Calculations on Ag4 F19 Zn6 (C2) with r²SCAN yield a theoretical band gap of 0.00 eV. Calculations on Hf1 In1 Rh1 Ru1 (F-43m) with r²SCAN yield a theoretical band gap of 0.00 eV.